{"compound": "YPdCu", "space_group": "P-6m2", "method": "r²SCAN", "CIELAB lightness L*": 76, "redness (a*)": -4, "b* (CIELAB color)": -2, "colour coordinate C* (CIELAB)": 5}